formula; symmetry; functional; magnetic moment [Bohr magnetons per atom]
Ca2Au3Sb; Pmm2; DFT (r2SCAN); 0.00
GeSi; P6_3mc; DFT (r2SCAN); 0.00